DFT results

Formula & Space group & Case & measured & Theory & Remark & Result \\
\hline
3R-FeCuO2 & - & - & - & r2SCAN+U+rVV10 & - & noncollinear stabilization energy relative to the most stable collinear configuration 0.0 meV per magnetic atom; non-collinear energy gain ΔE at fixed cell and atomic positions 0.0 meV per magnetic atom; noncoplanar stabilization energy relative to the most stable coplanar or collinear spin configuration 0.0 meV per magnetic atom; stabilisation energy of the lowest-energy order found (collinear or non-collinear) with respect to the candidate's own magnetic order 0.0 meV per magnetic atom; net magnetisation per magnetic atom with non-collinear spins allowed 0.00 μ_B; net magnetization after relaxing the spin orientations 0.00 T \\
Cr5W3 & Amm2 & (001) surface plane & - & r²SCAN & - & specific surface energy 3.00 J/m^2 \\
Al4Ca & I4/mmm & - & Al4Ca (phase not stated): density 2.33 g/cm³ (X-ray density) & r²SCAN & - & ρ 2.35 g cm⁻³; E_compound − E_competing phases 1 meV per atom; cohesive energy (E_coh) 3.52 eV per atom; density of states at the Fermi energy 0.28 per eV per atom \\
Sc2MoO6 & P42/mnm & - & - & HSE06 & - & theoretical direct gap Eg^dir 3.10 eV; theoretical band gap including spin-orbit coupling 3.08 eV \\
γ-CuBr & F-43m & - & band gap 3.0 eV, band gap 2.94 eV (cubic, 300 K, direct) & HSE06 & - & theoretical direct gap Eg^dir 2.20 eV; theoretical band gap including spin-orbit coupling 2.14 eV \\
Ag8Pt(BC4N4)7(CN)4 & Cm & - & - & PBE0 & - & largest atomic magnetic moment 0.57 μ_B; magnetic polarization J 0.01 T \\
BaLaGa3O7 & Cmm2 & - & - & HSE06 & - & volume 15.1 Å³/atom \\
ordered Ga0.875Al0.125Sb & F-43m & - & - & HSE06 & - & theoretical energy band gap 0.84 eV \\
ScO & Fm-3m & - & - & r²SCAN & - & incompressibility 193 GPa \\
GaTi8C4 & I4/m & - & - & r²SCAN & - & shear modulus 72 GPa; elastic modulus (E) 186 GPa \\
Ni7YO12 & Im-3 & - & - & r²SCAN & - & ρ 6.29 g cm⁻³; cohesive energy (E_coh) 4.93 eV per atom; density of states at the Fermi energy 0.16 per eV per atom \\
Zr3SiO8 & I-42m & (001) surface plane & - & r2SCAN+rVV10 & - & specific surface energy 1.63 J/m^2 \\
LiGaPO4F & P-1 & - & - & r²SCAN & - & volume 10.4 Å³/atom \\
MoCu2O4 & Fddd & - & - & the study of doping limits (r2SCAN, against HSE06's band edges) & - & depth of the n-type pinning level below the bottom of the conduction band 1.26 eV; p-type pinning level E_pin − E_VBM -0.09 eV \\
anti-ThCr2Si2-type BiGd2O2 & - & - & - & r²SCAN & - & volume 20.9 Å³/atom \\
BaSr4O5 & C2/m & - & - & r2SCAN+rVV10 & - & incompressibility 91 GPa \\
Zr3Sr4O10 & Pbca & - & - & HSE06 & - & magnetic moment per atom 0.00 Bohr magnetons per atom \\
Th5Pr3As8 & R-3m & interstitial N (N_i) & - & r2SCAN+rVV10 & sensitive to the k-mesh & binding energy for single-N insertion 1.26 eV \\
TiPb3O5 & P21 & interstitial H (H_i) & - & derived from the study of a defect (r2SCAN, against HSE06's band edges), and from the study of self-trapping (r2SCAN, with the carrier's self-interaction removed) & - & energy to replace an electron hole with H⁺ -0.92 eV \\
Cu3NaO2 & Ibam & - & - & r2SCAN+U & - & E_f -0.86 eV per atom \\
WMoC2 & Pmm2 & - & - & r²SCAN & - & E_f -0.17 eV per atom \\
Ni3NaO5 & Pnma & - & - & r²SCAN & - & magnetic moment per atom 0.00 Bohr magnetons per atom \\
Al4NiCa & Cmcm & (010) surface plane & - & r²SCAN & on (010), next to Al & r2SCAN activation energy for dissociation of adsorbed NH3 0.65 eV; r2SCAN transition-state energy for NH3 dissociation -0.209 eV \\
Ti2HfN & Cmmm & (100) surface plane & - & r²SCAN & - & specific surface energy 2.06 J/m^2 \\
AgCrP2Se6 & C2/c & - & - & r2SCAN+rVV10 & - & ρ 4.96 g cm⁻³; E_compound − E_competing phases -42 meV per atom; cohesive energy (E_coh) 3.38 eV per atom \\
Ti2GeO6 & Ibam & - & - & r²SCAN & - & theoretical energy band gap 4.43 eV \\
Ti3V5O16 & Cm & - & - & r2SCAN+U & - & OH adsorption free energy -0.51 eV; overpotential for the oxygen evolution reaction (OER) 0.85 V; reaction Gibbs energy ΔG of the OH-to-O step 1.42 eV; absolute deviation of ΔG_O − ΔG_OH from 1.6 eV 0.18 eV \\
spinel Cr2MgS4 & - & - & - & r2SCAN+rVV10 & - & volume 18.7 Å³/atom \\
SiTe & Cmc21 & - & - & optB86b-vdW & - & flatness of the equilibrium crystal habit 2.569; percentage area of the main crystallographic form in the equilibrium habit 53 %; average surface energy γ_avg of the Wulff particle 0.36 J/m^2 \\
GaWTi2 & P4/mmm & - & - & r2SCAN+rVV10 & - & shear modulus 80 GPa; elastic modulus (E) 207 GPa \\
Sc6Ba5O14 & Cmc21 & - & - & r²SCAN & - & E_f -3.36 eV per atom \\
HgMgSeS & R3m & interstitial O (O_i) & - & r2SCAN+rVV10, against HSE06's band edges & - & acceptor ionization energy ΔEA from the valence band edge 0.85 eV; ionization energy of the deepest defect level, measured from the nearer band edge 0.39 eV \\